La5RuPb3 (P63/mcm) / DFT (r2SCAN) / free-carrier plasma energy without interband screening 1.69 eV / smallest eigenvalue of the unscreened plasma frequency tensor 1.29 eV / energy of the lowest-lying plasmon 11.53 eV / solar-weighted absorptance of an optically thick sample 48 % / luminous transmittance of a 10 nm thick film 26 % / spectral width of the hyperbolic regime 0.00 eV
La$_2$MgIr$_4$Sn$_3$ (P-4m2) / DFT (r2SCAN) / free-carrier plasma energy without interband screening 3.57 eV / smallest eigenvalue of the unscreened plasma frequency tensor 3.21 eV / energy of the lowest-lying plasmon 14.22 eV / solar-weighted absorptance of an optically thick sample 46 % / luminous transmittance of a 10 nm thick film 23 % / spectral width of the hyperbolic regime 0.00 eV
TiFe$_4$Au (F-43m) / DFT (r2SCAN) / free-carrier plasma energy without interband screening 3.42 eV / energy of the lowest-lying plasmon 11.74 eV / Q$_{LSP}$ (−ε′/ε″) at 633 nm 0.22 / solar-weighted absorptance of an optically thick sample 37 % / luminous transmittance of a 10 nm thick film 20 % / average interband ε₂ between 800 and 2500 nm 58
Ba$_2$RhGa$_2$ (C2/m) / DFT (r2SCAN) / free-carrier plasma energy without interband screening 2.72 eV / smallest eigenvalue of the unscreened plasma frequency tensor 1.77 eV / energy of the lowest-lying plasmon 10.20 eV / Q$_{LSP}$ (−ε′/ε″) at 633 nm 0.26 / solar-weighted absorptance of an optically thick sample 44 % / luminous transmittance of a 10 nm thick film 34 %
Ag$_3$SnSb (P2$_1$/m) / DFT (r2SCAN) / free-carrier plasma energy without interband screening 5.62 eV / smallest eigenvalue of the unscreened plasma frequency tensor 5.12 eV / energy of the lowest-lying plasmon 10.94 eV / Q$_{LSP}$ (−ε′/ε″) at 633 nm 0.90 / solar-weighted absorptance of an optically thick sample 26 % / luminous transmittance of a 10 nm thick film 23 %
La$_2$MgCBi (P4/mmm) / r²SCAN+rVV10 / free-carrier plasma energy without interband screening 3.40 eV / smallest eigenvalue of the unscreened plasma frequency tensor 3.07 eV / energy of the lowest-lying plasmon 10.77 eV / solar-weighted absorptance of an optically thick sample 58 % / luminous transmittance of a 10 nm thick film 34 % / spectral width of the hyperbolic regime 0.00 eV
Cu$_8$Au$_2$Si (C2/m) / DFT (r2SCAN) / free-carrier plasma energy without interband screening 6.85 eV / smallest eigenvalue of the unscreened plasma frequency tensor 6.61 eV / Q$_{LSP}$ (−ε′/ε″) at 633 nm 1.4 / solar-weighted absorptance of an optically thick sample 23 % / luminous transmittance of a 10 nm thick film 38 % / spectral width of the hyperbolic regime 0.00 eV
HoGa$_3$ (P6$_3$/mmc) / DFT (r2SCAN) / free-carrier plasma energy without interband screening 3.90 eV / smallest eigenvalue of the unscreened plasma frequency tensor 3.58 eV / energy of the lowest-lying plasmon 14.35 eV / Q$_{LSP}$ (−ε′/ε″) at 633 nm 0.42 / solar-weighted absorptance of an optically thick sample 29 % / luminous transmittance of a 10 nm thick film 13 %